1. cesium platinum oxide Cs3PtO4 in I4/mmm, tetragonal, (100) face, 16.8 Å film: HSE06 (remark: doubtful: it includes the strain energy of another functional's geometry) γ_surf 0.3 J/m2
2. Hf4Se7S in Pm: rVV10 harmonic average of the effective mass of holes over crystal directions 0.269 m_e, Voigt–Reuss–Hill shear modulus 18.59 GPa, E_VRH 47.47 GPa, ω_max(Γ) of the simulation cell 279.0 cm⁻¹, mixing energy relative to HfS2 and HfSe2 in the R-3m structure 1.422 meV/atom, Poisson's ratio from the Hill-averaged bulk and shear moduli 0.277
3. rhodium platinum boride RhPt2B in Pmmn, orthorhombic, (100) face, 8.3 Å film: HSE12s (remark: doubtful: the cells may differ in a second way, such as a distortion that only some of them made, so their differences needn't come from the stated change) D(E) averaged from about 0.2 eV below to about 0.2 eV above E_F 0.466 states/eV per atom
4. SrCu2SiS4 in I-42m, (100) surface, 15.3 Å film: N12 electron affinity 3.1 eV
5. lanthanum silver antimonide La5Ag2Sb in I4/mcm, tetragonal, silver-site magnesium, 1 in 8: PET-MAD-S 1.6 (machine-learned potential) substitutional energy 0.5 eV
6. silver rhodium fluoride AgRhF5 in C2/c, monoclinic, neutral vacancy on the fluorine sublattice (site 2 of 3), 28-atom cell: HSE06 D(E) averaged from about 0.4 eV below to about 0.4 eV above E_F 0.115 states/eV per atom, spin polarization ratio near the Fermi energy -97.22 %, net spin magnetisation per cell 3 μ_B, largest atomic spin magnetic moment 0.586 μ_B
7. PtS5SeSn2, two-dimensional structure: r2SCAN computed maximum bandgap in the neighbourhood of the Fermi energy 1.735 eV, computed highest occupied to lowest unoccupied eigenvalue gap 1.735 eV
8. Hf5Si3 in P63/mcm: r²SCAN+rVV10 D(E) averaged from about 0.4 eV below to about 0.4 eV above E_F 0.444 states/eV per atom